Simulation summary

When LaKI4 (space group P4/mmm) is calculated with LDA+SOC, the cell volume per atom is 39.4 Å³ per atom.